First-principles data

| Compound | Space group | Case | Functional | Minimum Cl-Al distance [Å] | Minimum Cl-Ti distance [Å] | Minimum Cl-N distance [Å] | Distance from Cl to the nearest ideal N lattice site (vacant) [Å] |
|---|---|---|---|---|---|---|---|
| TiAlN2 | I41/amd | Cl trapped at a vacancy of N, Cl next to 3 Al and 3 Ti and 2 N | r2SCAN | 2.23 | 2.30 | 2.79 | 0.02 |